| formula | space group | system | functional | remark | result |
|---|---|---|---|---|---|
| TiMoAlC | P-3m1 | - | LDA | - | DOS within ~0.2 eV of EF 0.297 states/eV per atom |
| ordered Cd0.5Zn0.5Pd | Fm-3m | - | optB88-vdW | without LO-TO splitting | highest phonon wavenumber at q = 0 (without LO–TO splitting) 174 1/cm |
| Ti4Ru2Fe4Ir2Zn3Ga | Fmm2 | at 4 GPa | PBEsol | - | cell volume per atom 12.8 A^3/atom |
| ordered Mg0.5Cd0.5SiAs2 | Ama2 | - | PET-MAD-S 1.6 (machine-learned potential) | - | speed of sound (shear waves, polycrystal) 2.520 km s⁻¹; θD from elastic constants 289.6 K |